{"formula": "wurtzite GaN", "sg": "P63mc", "case": "Al on Ga's site next to Fe on Ga's site, charge 0, spin 5/2, about C1 symmetry, nucleus: Fe with 4 N at 1.96 to 1.97 Å, part of the defect and with the most spin", "xc": "r2SCAN on HSE06 geometries", "∫(ρ↑ − ρ↓) dV over the atom's Voronoi cell [electrons]": 3.995}
{"formula": "Si", "case": "V_{Si}-Bi_{Si}, charge 0, spin 1/2, about Cs symmetry, nucleus: Si with 3 Si at 2.34 to 2.35 Å and 1 Bi at 2.71 Å, 4.57 Å from the atom with the most spin", "xc": "PBEsol on HSE06 geometries", "remark": "the ground state is unsure; may be spin-contaminated", "∫(ρ↑ − ρ↓) dV over the atom's Voronoi cell [electrons]": -0.022}
{"formula": "polar orthorhombic HfO2", "sg": "No. 29", "case": "Mg_{Hf}-Mg_{Hf}, charge -1, spin 1/2, about C1 symmetry, nucleus: O with 1 O at 1.33 Å, 1 Mg at 2.06 Å and 1 Hf at 2.30 Å, with the most spin", "xc": "r2SCAN on HSE06 geometries", "remark": "this charge is never the stable one; the electron may be partly the host's own", "∫(ρ↑ − ρ↓) dV over the atom's Voronoi cell [electrons]": 0.460}
{"formula": "θ-Al2O3", "sg": "C2/m", "case": "Hf on Al's site next to a vacancy of O, charge 0, spin 1/2, on the Al site with 6 O at a mean 1.93 Å and the O site with 3 Al at a mean 1.79 Å, about Cs symmetry, nucleus: Hf with 5 O at 2.07 to 2.27 Å, part of the defect and with the most spin", "xc": "r2SCAN on HSE06 geometries", "∫(ρ↑ − ρ↓) dV over the atom's Voronoi cell [electrons]": 0.477}
{"formula": "GaP", "case": "V_{Ga}-O_{P}, charge -1, spin 1/2, about C1 symmetry, nucleus: Ga with 4 P at 2.33 to 2.38 Å, 2.33 Å from the atom with the most spin", "xc": "DD-PBE0 on HSE06 geometries", "∫(ρ↑ − ρ↓) dV over the atom's Voronoi cell [electrons]": 0.009}
{"formula": "HfZrO4", "sg": "Pc", "case": "Al on Zr's site next to F on O's site, polar orthorhombic phase, Hf and Zr in alternate (001) planes, charge -1, spin 1/2, on the O site with 1 Hf and 2 Zr at a mean 2.11 Å, about C1 symmetry, nucleus: Zr with 7 O at 2.06 to 2.29 Å, 3.49 Å from the atom with the most spin", "xc": "DD-PBE0 on HSE06 geometries", "∫(ρ↑ − ρ↓) dV over the atom's Voronoi cell [electrons]": 0.058}
{"formula": "Ge", "case": "H_{i}-V_{Ge}, at the measured lattice, charge -2, spin 1/2, about Cs symmetry, nucleus: Ge with 4 Ge at 2.45 to 2.46 Å, 4.27 Å from the atom with the most spin, mean of 2 alike", "xc": "PBEsol on HSE06 geometries", "remark": "probably depends on the cell's size; sensitive to the k-mesh", "∫(ρ↑ − ρ↓) dV over the atom's Voronoi cell [electrons]": 0.018}
{"formula": "A-type La2O3", "case": "V_{O}-Hf_{La}, charge -3, spin 1, on the O site with 4 La at a mean 2.39 Å, about Cs symmetry, nucleus: La with 7 O at 2.39 to 2.82 Å, 6.58 Å from the atom with the most spin", "xc": "r2SCAN on HSE06 geometries", "remark": "the ground state is unsure", "∫(ρ↑ − ρ↓) dV over the atom's Voronoi cell [electrons]": -0.010}
{"formula": "cubic Y2O3", "sg": "No. 206", "case": "V_{Y}-Zr_{Y}, charge -1, spin 1/2, on the Y site with 6 O at a mean 2.28 Å and the Y site with 6 O at a mean 2.28 Å, about C1 symmetry, nucleus: Y with 6 O at 2.11 to 2.40 Å, 2.4 Å from the atom with the most spin", "xc": "DD-PBE0 on HSE06 geometries", "remark": "this charge is never the stable one", "∫(ρ↑ − ρ↓) dV over the atom's Voronoi cell [electrons]": -0.005}
{"formula": "monoclinic ZrO2", "case": "Os_{Zr}, charge -3, spin 1/2, about C1 symmetry, nucleus: Zr with 7 O at 2.06 to 2.22 Å, 3.55 Å from the atom with the most spin", "xc": "DD-PBE0 on HSE06 geometries", "remark": "this charge is never the stable one", "∫(ρ↑ − ρ↓) dV over the atom's Voronoi cell [electrons]": 0.003}
{"formula": "diamond (C)", "case": "V_{C}-Mg_{C}, charge +1, spin 3/2, about C2h symmetry, nucleus: C with 4 C at 1.53 to 1.56 Å, 4.46 Å from the atom with the most spin, mean of 4 alike", "xc": "r2SCAN on HSE06 geometries", "remark": "a state with opposed spins is lower; the ground state is unsure", "∫(ρ↑ − ρ↓) dV over the atom's Voronoi cell [electrons]": 0.019}
{"formula": "beta-Si3N4", "sg": "P63/m", "case": "Tc on Si's site, charge -2, spin 1/2, about C1 symmetry, nucleus: Si with 4 N at 1.65 to 1.77 Å, 3.06 Å from the atom with the most spin", "xc": "r2SCAN on HSE06 geometries", "∫(ρ↑ − ρ↓) dV over the atom's Voronoi cell [electrons]": 0.015}
{"formula": "GaAs", "case": "Se_{As}-N_{As}, charge 0, spin 1/2, about Cs symmetry, nucleus: Ga with 4 As at 2.45 to 2.47 Å, 4.31 Å from the atom with the most spin, mean of 2 alike", "xc": "HSE06", "remark": "this charge is never the stable one; the cell is far too small for this state", "∫(ρ↑ − ρ↓) dV over the atom's Voronoi cell [electrons]": 0.023, "integrated s spin density inside the atomic PAW sphere [electrons]": 0.012, "N_p↑ − N_p↓ in the atom's PAW sphere [electrons]": 0.007, "integrated d spin density inside the atomic PAW sphere [electrons]": 0.001}
{"formula": "rutile SnO2", "case": "Os_{Sn}, charge +1, spin 3/2, about D2h symmetry, nucleus: Sn with 6 O at 2.05 to 2.13 Å, 3.74 Å from the atom with the most spin, mean of 4 alike", "xc": "PBEsol on HSE06 geometries", "∫(ρ↑ − ρ↓) dV over the atom's Voronoi cell [electrons]": 0.004}
{"formula": "zircon-type HfSiO4", "case": "Ti_{Hf}-B_{Si}, charge 0, spin 1/2, about Cs symmetry, nucleus: Hf with 8 O at 2.09 to 2.31 Å, 2.31 Å from the atom with the most spin", "xc": "r2SCAN on HSE06 geometries", "remark": "a lower, rearranged state exists", "∫(ρ↑ − ρ↓) dV over the atom's Voronoi cell [electrons]": -0.010}
{"formula": "4H-SiC", "case": "Sc_{Si}-Mg_{Si}, 4H polytype, charge -1, spin 1, on the hexagonal site of Si and the quasi-cubic site of Si, about C1 symmetry, nucleus: Sc with 4 C at 2.10 to 2.18 Å, part of the defect, 2.1 Å from the atom with the most spin", "xc": "r2SCAN on HSE06 geometries", "remark": "the ground state is unsure", "∫(ρ↑ − ρ↓) dV over the atom's Voronoi cell [electrons]": 0.084}